DFT results

* CoPt₂ (001) (Cmcm, No. 63), 5.7 Å thick film: GGA-PBEsol mean distance to the nearest neighbour 2.583 Å, distance between the film's outermost nuclei 3.784 Å, shortest distance between two atoms 2.506 Å
* Nb₅Ir₄Pd (110) (P4/mmm, No. 123), 8.0 Å thick film: r2SCAN meta-GGA mean distance to the nearest neighbour 2.665 Å, distance between the film's outermost nuclei 6.261 Å, shortest distance between two atoms 2.518 Å
* CaZrV2O8 (I-4m2), (100) surface, 3.5 Å film: HSE06 hybrid DFT mean distance to the nearest neighbour 1.777 Å, distance between the film's outermost nuclei 2.549 Å, shortest distance between two atoms 1.633 Å
* RbRuF₆ (112̄0) (R3̄m, No. 166), 3.9 Å thick film: HSE06 hybrid DFT mean distance to the nearest neighbour 1.981 Å, distance between the film's outermost nuclei 2.582 Å, shortest distance between two atoms 1.853 Å
* Hf₂IrSi₂ (100) (Immm, No. 71), 3.8 Å thick film: r2SCAN meta-GGA mean distance to the nearest neighbour 2.543 Å, distance between the film's outermost nuclei 2.298 Å, shortest distance between two atoms 2.417 Å
* Co₃Ni₂ (112̄0) (R3̄m, No. 166), 6.1 Å thick film: GGA-PBEsol mean distance to the nearest neighbour 2.356 Å, distance between the film's outermost nuclei 4.715 Å, shortest distance between two atoms 2.333 Å
* MgZn₃Te₄ (112̄0) (P3m1, No. 156), 6.5 Å thick film: HSE06 hybrid DFT mean distance to the nearest neighbour 2.626 Å, distance between the film's outermost nuclei 4.923 Å, shortest distance between two atoms 2.581 Å
* CsBrF₆ (112̄0) (R3̄m, No. 166), 8.6 Å thick film: r2SCAN meta-GGA mean distance to the nearest neighbour 2.046 Å, distance between the film's outermost nuclei 8.409 Å, shortest distance between two atoms 1.876 Å